Calculations on K2CdN12 [C2/m] with DD-RSH-CAM yield a calculated widest gap near the Fermi level of 6.657 eV and a calculated gap between filled and empty levels of 6.657 eV. With DFT-r2SCAN, we obtain for the Ni(Ge) defect in ilmenite-type ZnGeO3 [R-3, rhombohedral] (sublattice concentration 1/8) a calculated widest gap near the Fermi level of 2.005 eV and a calculated gap between filled and empty levels of 2.005 eV. With HISS, we obtain for Pb16CaBa7 [Pm, monoclinic] a calculated band gap of 0.17 eV. With DFT-HSE06, we obtain for the neutral V(Ca) defect (next to 2 Au, 6 Ca and 6 Pt) in AuPt5Ca6 [Immm, orthorhombic] (24-atom supercell, referenced to the pure elements) (remark: doubtful: it includes the strain energy of another functional's geometry) a formation energy of 2.33 eV. Calculations on the Si(Sb) defect (site 7 of 8) in AlIn3Sb4 [Cm, monoclinic] (sublattice concentration 1/16) with DFT-PBEsol yield a substitution energy of 0.93 eV. Calculations on a sheet of ScHfTe4 [P2/m] (2 layers) with rVV10 yield a work function of 5.51 eV. With DFT-PBEsol, we obtain for the (010) surface of Bi2O3 [Pbcn] (5.2 Å film) a surface energy of 0.27 J/m². With DFT (LDA), we obtain for Ni2Nb (001) [I4/mmm, tetragonal] (7.8 Å slab) a density of states within about 0.2 eV of the Fermi level of 1.054 states/eV per atom. Calculations on Mo2W2Cr2VTa [P-4m2, tetragonal] with vdW-DF-cx (remark: doubtful: it includes the strain energy of another functional's geometry) yield an energy of mixing from TaVW4Mo2 and TaVCr4Mo2 in the P-4m2 structure of 35.60 meV/atom. With DFT-r2SCAN, we obtain for the Na(Ca) defect in CaO2 [C2/c, monoclinic] (sublattice concentration 1/18) a lattice constant a of 7.082 Å, a lattice constant b of 3.558 Å, a lattice constant c of 6.683 Å, a mean distance from the doped site to its 8 nearest neighbours of 2.453 Å and a change in volume per atom of 0.049 %. With DFT-HSE06, we obtain for Al5Ag3 (010) [Cm, monoclinic] (4.4 Å slab) a density of states within about 0.2 eV of the Fermi level of 0.282 states/eV per atom. Calculations on the neutral V(O) defect (site 1 of 4) in σ-Ni2P2O7 [P21/c, monoclinic] (44-atom supercell, referenced to the pure elements) with DFT-HSE06 (remark: not the ground state; doubtful: it includes the strain energy of another functional's geometry) yield a formation energy of 3.89 eV. Calculations on Co3Si (100) [Cmcm, orthorhombic] (9.3 Å slab) with DFT-PBEsol yield a calculated band gap of 0.00 eV. In experiments on bulk Co3Si (phase not stated), the band gap is 0 eV (metallic, no gap). Calculations on a film, in (10-10) orientation, of Au6Sr2Ba (thickness ≈ 7 Å, indexed as {11-20} in the underlying hexagonal cell, Pt substituted for the outermost Au) with WC yield a density of states within about 0.2 eV of the Fermi level of 0.759 states/eV per atom. With DFT-PBEsol, we obtain for the neutral Al(i) defect in Al4PtCeGe2 [R-3m, rhombohedral] (periodic cell with 32 atoms) a net spin moment of the cell of 2.48 μB and a largest spin moment on one atom of 0.523 μB. With DFT-HSE06, we obtain for a neutral Ni vacancy in LiNi2P2 [I4/mmm] (25-atom cell, from the pure elements) (remark: doubtful: it includes the strain energy of another functional's geometry) a formation energy of 1.46 eV. With DFT-PBEsol, we obtain for Cs2SeF4Cl2 [I4/m, tetragonal] a formation energy of -1.96 eV per atom. Calculations on Hg3S2Se (010) [Cc, monoclinic] (6.3 Å slab) with r2SCAN+D3(BJ)-ATM yield a calculated band gap of 1.07 eV. With PBEsol+DMFT, we obtain for a neutral Pd vacancy in Co2PdNi5 [Pbam] (32-atom cell) a largest lasting moment of a d shell in the paramagnet of 1.531 μB and a largest instantaneous moment of a d shell of 1.843 μB. With HSE06+D3(BJ), we obtain for an isolated sheet of Ta3TeI7 [P63mc, hexagonal] (2L) a calculated band gap of 0.65 eV. Calculations on AlInPSb (010) [P21/m, monoclinic] (9.9 Å slab) with r2SCAN+SOC yield a work function of 4.48 eV. Calculations on the neutral H(i) defect in Zn5Cd2S7 [R3m, rhombohedral] (42-atom supercell, referenced to the pure elements) with DFT-r2SCAN yield a formation energy of 2.42 eV. With DFT-PBEsol, we obtain for TiTa2Mo [Immm] a formation energy of -0.07 eV per atom. With DFT-r2SCAN, we obtain for PdIrRu (11-20) [P3m1, trigonal] (8.1 Å slab) a work function of 4.66 eV. Calculations on the neutral V(In) defect in In2ZnRh2 [P4/mbm, tetragonal] (30-atom supercell, referenced to the pure elements) with DFT-HSE06 (remark: doubtful: it includes the strain energy of another functional's geometry) yield a formation energy of 2.05 eV. With MACE-MPA-0 (machine-learned potential), we obtain for the Mg(Al) defect in AlZr3C2 MAX phase (sublattice concentration 1/6) a substitution energy of 0.92 eV. Calculations on Rh4Sc [I4/m, tetragonal] with DFT-PBEsol yield a calculated band gap of 0.00 eV. With TM, we obtain for the In(Hf) defect in Hf2S [P63/mmc, hexagonal] (sublattice concentration 1/16) a density of states within about 0.4 eV of the Fermi level of 0.389 states/eV per atom. Calculations on MgBa2H6 (111) [Fm-3m, cubic] (13.8 Å slab) with rev-vdW-DF2 yield an ionization potential of 3.98 eV. Calculations on CuTa2O6 [P-1] with r2SCAN+D3(BJ)-ATM (remark: not the ground state) yield a calculated band gap of 1.24 eV. In experiments on CuTa2O6 (phase not stated), the band gap is 2.4 eV (approximate). With HISS, we obtain for Sr5N2S2 [C2/m, monoclinic] a calculated band gap of 2.04 eV. With DFT-HSE06, we obtain for CdFrI3 (001) [C2/m, monoclinic] (18.2 Å slab) an electron affinity of 2.59 eV.